We ran DFT-HSE06 on defect complex of an oxygen vacancy and an added hydrogen atom near the a-Al2O3/a-In3GaZn2O8 heterointerface (0.4 Å into the amorphous Al2O3 from interface 1) (remark: one site in one model; a lower structure may be missing; the passivant doesn't stay bonded at the defect; includes a wider rearrangement of the stack; its depth differs with its charge; not checked against measurements) and found that its hydrogen binding energy with respect to interstitial H 5.8 Å into amorphous Al2O3 (positive = bound), Fermi level at the valence-band maximum of amorphous In3GaZn2O8 is 0.16 eV, its E_bind (> 0 if bound) relative to interstitial H 5.8 Å into amorphous Al2O3, EF at mid-gap (a-In3GaZn2O8) is 0.16 eV and its H binding energy relative to interstitial H 5.8 Å into a-Al2O3, positive if bound, EF at the CBM of a-In3GaZn2O8 is 0.16 eV.